Computed values

orthorhombic BaSrSi₄ in Immm by r2SCAN => density of states within about 0.2 eV of the Fermi energy 0.477 states/eV per atom, directionally averaged bare plasma frequency 4.847 eV, direction-averaged resistivity scaling figure of merit (ρ0λ) 14.58 10⁻¹⁶ Ω m²